HSE06-D3(BJ)//r²SCAN+rVV10 with a ωB97M-V cluster correction run on low-cristobalite SiO2(101) carrying 4.9 single (Q³) SiOH groups per 100 Å², reaction O-Sc(C5H5)2* + H2O → O-Sc(C5H5)(OH)* + CpH (co-reactant's ligand exchange; following O-H* + ScCp3 → O-Sc(C5H5)2* + CpH; the grafted Sc is bonded to one O and one OH of the surface), computational cell spanning 1.63 nm^2 (remark: r2SCAN+rVV10 missed its lab check on barriers) finished: reaction barrier with respect to the adsorbed initial state = 1.31 eV, transition state energy E_TS referenced to the non-interacting reactants = 0.21 eV, backward activation energy from the adsorbed product complex = 0.66 eV
r²SCAN+rVV10 run on Cl-terminated Si(100)-(2×1) (one Cl per dimer atom), etch step Cl2(g) → Cl (on a further Si) + Cl (on a further Si and its neighbour Si), with the surface's Si-Si parted (the first reaction of Cl2 near the C-Si dimer bond of (*Si)2(*SiCl)CCl; C in place of the reacting Si atom), lateral cell size: 1.18 nm² (remark: this method missed its lab check on barriers; a higher saddle may lie on the way; a lower path may exist; another bond may react more easily) finished: activation energy E_a with respect to the adsorbed reactant state = 0.49 eV, transition state energy E_TS referenced to the free reactants = 0.30 eV, back-reaction barrier = 1.74 eV, effective activation energy E_a,eff (greatest rise from any state to any later state) = 0.49 eV
rev-vdW-DF2//r²SCAN+rVV10 run on otherwise hydrogen-covered germanium (110) surface, reaction I* + H* → HI(g) (recombinative desorption) at two top atoms that face each other across a trough (Ge-I and Ge-H), 1.36 nm² simulation cell (remark: r2SCAN+rVV10 missed its lab check on barriers; no saddle was found) finished: ΔE‡ = 2.41 eV
HSE06-D3(BJ)//r²SCAN+rVV10 with a CCSD(T) cluster correction run on (0001) surface of β-Si3N4 covered with NH2 (6.0 nm⁻²) and NH (6.0 nm⁻²), reaction N-SiH2(NHtBu)* + H → N-SiH(NHtBu)* + H2 (hydrogen abstraction by a radical; following N-H* + SiH2(NHtBu)2 → N-SiH2(NHtBu)* + tBuNH2; the grafted Si is bonded to one NH of the surface), computational cell spanning 1.50 nm^2 (remark: not checked against measurements) finished: reaction barrier with respect to the adsorbed initial state = 0.06 eV, transition state energy E_TS referenced to the non-interacting reactants = 0.02 eV, backward activation energy from the adsorbed product complex = 0.57 eV, overall E_a (max. rise from any state to a later state, incl. desorption) = 0.06 eV
rev-vdW-DF2//r²SCAN+rVV10 run on otherwise clean pseudomorphic Si0.5Ge0.5(001)-2×1 on Si (−2.0% in-plane strain), reaction BCl* → B* + Cl* (decomposition of an adsorbed fragment; the group's Cl moves to a surface Ge atom that is bonded to its site) bridging neighbouring atoms of two dimers in one row (Si and Si), 2.36 nm² simulation cell (remark: r2SCAN+rVV10 missed its lab check on barriers; a state with two lone dangling bonds may have a lower, spin-polarized form; one random arrangement of the alloy; the reference surface relaxed to a lower form) finished: ΔE‡ = 1.32 eV, reverse barrier height E_b,rev = 0.84 eV